Calculated properties

compound & case & theory & result \\
\hline
second transition state in the aqueous oxidation of the Si-Si bond of Si(OH)2-Si on an edge of a ten-atom cage cut from silicon and capped with H, as on a (100) face (a cluster model of silicon) by H2SO5 & 3 further explicit waters, etchant at 1 mol/L, its parts already together, multistep oxidation; at this point: Si-O forms, Si-Si breaks, O-O breaks and 2 H transfers & B3LYP-D4/C-PCM & Si(central)–Si(leaving) bond length 2.428 Å; modulus of the imaginary frequency ωi 443 cm⁻¹ \\
intermediate in aqueous HO2⁻ oxidation of the Si-Si bond in the Si(SiH3)(OH)2-SiH3 silicon cluster model & 4 further explicit waters, etchant at 1 mol/L, multistep oxidation; at this point: adduct & B3LYP-D4/C-PCM & Si(central)–Si(leaving) bond length 2.441 Å \\
first TS in HF-mediated Si-Si bond cleavage of the silicon cluster SiF3-SiH2F in water & 3 further explicit waters, etchant at 1 mol/L, associative path; at this point: Si-F forms, Si-O forms and H transfer & B3LYP-D4/C-PCM & Si(central)–Si(leaving) bond length 2.331 Å; modulus of the imaginary frequency ωi 166 cm⁻¹ \\
the second intermediate in the aqueous cleavage of the Si-Si bond of Si(OH)3-Si(GeH3)3 (a cluster model of SiGe) by HF & 3 further explicit waters, etchant at 1 mol/L, associative path; at this point: with the bond broken and a new group on the center & B3LYP-D4/C-PCM & Si(central)–Si(leaving) bond length 4.105 Å; Si–F distance to the incoming group 1.602 Å; entering group–reaction centre–leaving group bond angle 152 ° \\
first transition state in the aqueous cleavage of the Si-Si bond of SiH2-Si on an edge of a ten-atom cage cut from silicon and capped with H, as on a (100) face (a cluster model of silicon) by F⁻ with NH4⁺ & 3 further explicit waters, etchant at 1 mol/L, its parts already together, associative path; at this point: Si-F forms & B3LYP-D4/C-PCM & Si(central)–Si(leaving) bond length 2.350 Å; modulus of the imaginary frequency ωi 91 cm⁻¹; internuclear distance of the nascent Si–F bond 2.113 Å; ∠(incoming group···central atom–leaving group) 86 ° \\